Calculated properties

Zr2TiCu (P4/mmm), +3% biaxial strain in the (100) plane, other dimensions held by GGA-PBEsol (remark: without LO-TO splitting) => maximum zone-center phonon frequency (no LO-TO splitting) 211 cm⁻¹
calcium yttrium silver telluride CaYAgTe₃ (No. 63) by GGA-PBEsol => atomic volume 28 Å3/atom
aluminum antimonide AlSb (No. 194), under biaxial strain of +1% in the (0001) plane by HSE (remark: doubtful) => elastic strain energy 1.913 meV/atom
Rh-Pt compound RhPt (No. 221) by MACE-MPA-0 (machine-learned potential) => ΔEf 0.2 eV atom⁻¹
zirconium tantalum carbide ZrTa₂C (No. 65) by r²SCAN => N(E) within ~0.2 eV of EF 0.521 states/eV per atom, average vF 4.039 10⁵ m/s, Drude plasma energy ħω_p averaged over directions 4.321 eV, (ρλ)_avg over directions 13.09 10⁻¹⁶ Ω m²
Ga₃InP₂Sb₂ (No. 115) by DFT-LDA (remark: without LO-TO splitting) => maximum zone-center phonon frequency (no LO-TO splitting) 328 cm⁻¹
As₂Ga₇Sb₅ (No. 160) by r²SCAN => lowest zone-center optical phonon frequency (negative if imaginary) 29.13 cm⁻¹
SrZn2F6 (P-31m), -2% uniaxial strain along [1-100] by HSE06+BSE => binding energy E_bind of the lowest momentum-direct exciton 1.735 eV, energy of the lowest optically active exciton 5.951 eV, index of refraction at 589 nm (excitons included) 1.522
magnesium cadmium oxide Mg₄Cd₃O₇ (No. 139) by HSE => calculated bandgap 1.6 eV
ScPtNiCu (Pmmm) by r²SCAN => N(E) within ~0.2 eV of EF 0.235 states/eV per atom, average vF 3.927 10⁵ m/s, Drude plasma energy ħω_p averaged over directions 3.074 eV, (ρλ)_avg over directions 29.12 10⁻¹⁶ Ω m²
silver gallium sulfide AgGaS₂ (No. 166) by GGA-PBEsol (remark: doubtful) => total (electronic + ionic) dielectric constant 13 [measured: AgGaS2 (chalcopyrite, I-42d): static permittivity 8.37]
Ba-Y-Zn compound BaYZn₄ (No. 71), at the lattice parameters of CaYZn₄ by HSE (remark: without LO-TO splitting) => maximum zone-center phonon frequency (no LO-TO splitting) 190 cm⁻¹
calcium manganese fluoride CaMnF₆ (No. 148), -1.5% uniaxial strain parallel to [0001] by r²SCAN => atomic volume 14 Å3/atom
lithium palladium antimonide Li₂PdSb (No. 216) by GGA-PBEsol => ΔEf -0.7 eV atom⁻¹
lithium calcium lead bromide Li₂CaPbBr₆ (No. 146) by SCAN (remark: doubtful: it includes the strain energy of another functional's geometry) => ΔEf -1.8 eV atom⁻¹
Y-Co-Ga compound Y₃Co₂Ga (No. 123) by PBEsol+DMFT => largest lasting magnetic moment of any d shell in the paramagnetic regime 0.478 μB, largest unscreened (instantaneous) d-shell local moment 1.490 μB, quasiparticle mass enhancement 1.849